Crystal	Symmetry	System	Functional	Result
La1 O11 Ta3 Zr1	P6322	-	DFT (r2SCAN)	mass per unit volume 7.30 g/cm3; decomposition energy ΔEd (compound minus competing phases) 3 meV per atom; atomization energy per atom 7.44 eV per atom
B6 Hf2 Zr1	P6/mmm	(0001) surface plane	DFT (r2SCAN)	surface energy per unit area 3.99 J/m2
B1 Ca3 O3 Sb1	P63/mmc	-	DFT (r2SCAN)	mass per unit volume 3.43 g/cm3; decomposition energy ΔEd (compound minus competing phases) -42 meV per atom; atomization energy per atom 5.54 eV per atom
Sr3Al2O6	P21/c	-	DFT (r2SCAN)	mass per unit volume 4.41 g/cm3; decomposition energy ΔEd (compound minus competing phases) 63 meV per atom; atomization energy per atom 5.84 eV per atom